Calculated properties

* ClFeNaO6 [P312]: PBEsol elastic tensor component C44 17.58 GPa, largest on-site spin moment 1.566 Bohr magnetons, ν (Hill average) 0.273, longitudinal wave speed cL in a polycrystal 5.945 km s⁻¹, S-wave velocity of the polycrystalline material 3.321 km s⁻¹, Debye temperature derived from elastic moduli 495.2 K
* AgCaGa3 [I-4m2]: PET-OMat-S (machine-learned potential) elastic tensor component C44 27.13 GPa, ν (Hill average) 0.299, longitudinal wave speed cL in a polycrystal 3.892 km s⁻¹, S-wave velocity of the polycrystalline material 2.085 km s⁻¹, Debye temperature derived from elastic moduli 253.0 K